{"compound": "GaAlP2", "space_group": "P3m1, no. 156", "system": "P3m1-type order, 12% pairs of dissimilar atoms", "method": "PBE+D3(BJ)", "remark": "doubtful: it includes the strain energy of another functional's geometry", "relative energy taking the P3m1 atomic ordering with 38% unlike-species pairs as zero [meV atom⁻¹]": -1.292}